First-principles data

Task: estimate the MACE-MPA-0 (machine-learned potential) result for ZnHfO3 (space group R-3c).
Answer: GH 86.81 GPa, modulus of elasticity (Hill average) 225.5 GPa, elastic stiffness c11 348.5 GPa, elastic stiffness c12 169.2 GPa, elastic stiffness c13 122.6 GPa and elastic stiffness c33 219.7 GPa

Q: What does PET-OMAD-S (machine-learned potential) give for VZr4C3N2 (space group No. 166)?
A: The GH is 162.0 GPa, the modulus of elasticity (Hill average) is 397.7 GPa, the elastic stiffness c11 is 443.9 GPa, the elastic stiffness c12 is 123.2 GPa, the elastic stiffness c13 is 156.9 GPa and the elastic stiffness c33 is 425.2 GPa.

Q: What does PET-OMat-S (machine-learned potential) give for V2IrNi2Si4 (space group P3m1)?
A: The GH is 44.30 GPa, the modulus of elasticity (Hill average) is 121.8 GPa, the elastic stiffness c11 is 209.0 GPa, the elastic stiffness c12 is 145.0 GPa, the elastic stiffness c13 is 128.4 GPa and the elastic stiffness c33 is 236.4 GPa.

Q: What does PET-MAD-S 1.6 (machine-learned potential) give for Sc5PTe4 (space group No. 71)?
A: The GH is 36.88 GPa, the modulus of elasticity (Hill average) is 92.98 GPa, the Voigt-Reuss-Hill Poisson ratio ν_VRH is 0.261, the speed of sound (longitudinal, polycrystalline) is 4.648 km s⁻¹, the S-wave velocity of the polycrystalline material is 2.645 km s⁻¹ and the θD from elastic constants is 302.9 K.